trigonal LaY$_{2}$LuO$_{6}$ (space group P3m1, #156), Hf$_{\mathrm{Y}}$ (4-fold site), 1 out of 6 by r2SCAN0 -> calculated highest occupied to lowest unoccupied eigenvalue gap 0.000 eV